Simulation summary

| Crystal | Space group | Case | Method | Result |
|---|---|---|---|---|
| hexagonal Sn2Pd6Si | P-62m, no. 189 | - | DFT (PBEsol) | density of states within about 0.2 eV of the Fermi level 0.235 states/eV per atom; shear modulus (Hill average) 51.96 GPa; Young's modulus (Hill average) 141.3 GPa; elastic constant C11 245.1 GPa; elastic constant C12 140.4 GPa; elastic constant C13 144.9 GPa |
| KZn4P3 | R-3m | (11-20) surface, 6.0 Å film | DFT-LDA | ionization potential 4.46 eV |